Calculated properties

We ran DFT (PBEsol) on polar orthorhombic (Pca21) HfO2 with Te on 12.5% of the cation sites (stress-free, one quasi-random Hf28Te4O64 cell, single domain, axis 1 the long one and 3 along the polarization as counted from fluorite) (remark: not checked against measurements) and found that its elastic stiffness C44 is 90 GPa, its elastic stiffness C55 is 91 GPa and its elastic stiffness C66 is 115 GPa.
We ran r2SCAN meta-GGA on Ag on Ni's site in NiSi2 [Fm-3m] (remark: not checked against measurements) and found that its principal value of the isotropic elastic dipole tensor, P (positive = expansive) is 15.7 eV.
When orthorhombic MoCo2B4 [Immm, #71] (r2SCAN-relaxed structure, a < b < c) is calculated with PBEsol + Boltzmann transport with a constant relaxation time (remark: the same calculation in r2SCAN missed its lab check on Hall coefficients for a constant mean free path; a component's sign depends on the scattering that is assumed), the low-field ordinary Hall constant at 295 K for a field applied along the a direction (positive if hole-like) is -0.048 ×10⁻¹⁰ m³/C, the ordinary RH (B ∥ b, B → 0, 295 K) is -0.665 ×10⁻¹⁰ m³/C, the low-field ordinary Hall coefficient RH at 295 K for B ∥ c is 0.471 ×10⁻¹⁰ m³/C and the ordinary ⟨RH⟩ (295 K, B → 0, orientation average) is -0.081 ×10⁻¹⁰ m³/C.
When orthorhombic Hf3As2 [Pnma, #62] (structure optimized with r2SCAN, axes chosen so that a > c > b) is calculated with r²SCAN with spin–orbit coupling + Boltzmann transport with a constant mean free path (remark: the same calculation in r2SCAN missed its lab check), the apparent carrier concentration from the magnitude of the mean Hall coefficient at 295 K is 0.535 ×10²² cm⁻³ and the Hall mobility μH at 295 K per nanometer of mean free path is 3.25 cm2/V·s.